Computed values

| Compound | System | Theory | Remark | Core-level C 1s binding energy (from the vacuum level of the adsorbate-free surface, calibrated to one measured line) [eV] |
|---|---|---|---|---|
| fluorinated monoclinic HfO$_2$(001) surface with 7.6 bridging F atoms per nm² | C atom (bonded to 3 H and N; one of 6 alike) of intact adsorbed HfCp(NMe2)3, coverage 0.95 per nm² | r²SCAN ΔSCF on r²SCAN+rVV10 geometries | its lab check passed, but had no case like this; one of several forms of this termination; the surface is metastable, as it has a lower form | 290.68 |
| (101) face of alpha-cristobalite SiO$_2$ carrying 4.9 hydroxyls per square nanometre as single silanols | C atom (in C8H19HfN2O2; bonded to 3 H and C; C-C 1.49 Å) of the adsorbed product of the step O-Hf(NEtMe)3* + AcOH → O-Hf(NEtMe)2(OAc)* + HNEtMe (earlier: Hf(NEtMe)4 binds at O-H and loses NEtMe as HNEtMe), coverage 0.61 per nm² | PBEsol ΔSCF on r²SCAN+rVV10 geometries | its lab check passed, but had no case like this; the product may have lower forms | 291.03 |